Calculated properties

Calculations on EuC6 (P63/mmc) with r2SCAN+U yield a paramagnetic Curie–Weiss temperature of -0.31 K. As measured, EuC6 (P63/mmc) has a Curie-Weiss temperature of 1.3 K (fit above 40 K).
With r²SCAN, we obtain for Mg8PtIn5 intermetallic (I-4m2) an electric field gradient Vzz at Pt of 6.15 ×10²¹ V/m² and a ηQ(Pt) of 0.00.
With r²SCAN, we obtain for BaIr2Ga3 intermetallic (Cmcm) an electric field gradient Vzz at Ir of -22.6 ×10²¹ V/m² and a ηQ(Ir) of 0.12.
With r2SCAN+rVV10, we obtain for La2Bi2TeSe (P4mm) an electric field gradient Vzz at Bi of -96.1 ×10²¹ V/m², a ηQ(Bi) of 0.01, a size of the Bi NMR quadrupolar coupling CQ of 980 MHz, a highest Bi NQR frequency of 163 MHz, an electric field gradient Vzz at Te of -6.38 ×10²¹ V/m² and a ηQ(Te) of 0.00.
With r²SCAN, we obtain for Na3BiO3 (sodium bismuth oxide) (I-43m) a Kurtz–Perry effective second-harmonic generation coefficient dKP of 0.05 pm/V, a max. d_SHG (all polarizations parallel) of 0.07 pm/V and a Miller coefficient of 0.004 pm/V.
With HSE06+SOC, we obtain for electrons as charge carriers in Ca2BN2F (Pnma) a highest power factor normalised by the relaxation time at 600 K with a Seebeck coefficient of magnitude no less than 100 microvolts per K of 28 ×10¹⁰ W/(m K² s).
Calculations on interstitial Zn in Zn2TiO4 (P4322) (in the growth that favours it most) with r2SCAN with HSE06 band edges (remark: further charges may be stable) yield a formation energy E_f of the defect with charge +1 for a Fermi level at the top of the valence band of -0.27 eV.
With r²SCAN, we obtain for SrIrPdIn2 (P4/nmm) an electric field gradient Vzz at Ir of -8.33 ×10²¹ V/m² and a ηQ(Ir) of 0.00.